First-principles data

DFT (PBE) gives the (110) surface of Li3Au (Fm-3m) (6.6 Å film) a density of states within about 0.2 eV of the Fermi level of 0.377 states/eV per atom.